Simulation summary

Q: What does r2SCAN meta-GGA give for Cd₃PbSSe₃ (Pmm2)?
A: The ΔH_f is -0.65 eV per atom.

Q: What does r2SCAN meta-GGA give for CuSrBaAsO (Pm)?
A: The ΔH_f is -1.60 eV per atom.

Task: estimate the r2SCAN meta-GGA result for A15 GaNb₃ (Pm3̄n).
Answer: ΔH_f -0.24 eV per atom

Q: What does rVV10 give for HgGaTeI (P3m1)?
A: The ΔH_f is -0.40 eV per atom.